First-principles data

[r²SCAN+rVV10] Nb₂CuAl₃(10-11) surface (R-3m): specific surface energy = 2.36 J/m²
[r2SCAN] B20 CoSi(110) surface (P2₁3), without spin polarization: specific surface energy = 2.17 J/m²
[r²SCAN+rVV10] K₂SbAs(10-1) surface (P2₁/c): specific surface energy = 0.30 J/m²
[r2SCAN] RuNbO₄(130) surface (Cmmm): specific surface energy = 1.14 J/m²
[r2SCAN] SnN₂(320) surface (Pa-3): specific surface energy = 1.81 J/m²
[r2SCAN] PbTi₂O₆(001) surface (C2/m): specific surface energy = 1.03 J/m²
[r2SCAN] D019 Co₃Pt(0001) surface (P6₃/mmc): specific surface energy = 2.10 J/m²
[r2SCAN] ScCu₃Al₂(11-20) surface (P6₃/mmc): specific surface energy = 1.52 J/m²